Compound; Symmetry; Functional; Direction-averaged hole mass [m₀]
indium monochloride; P4/nmm; r²SCAN+rVV10, averaged at 300 K; 0.81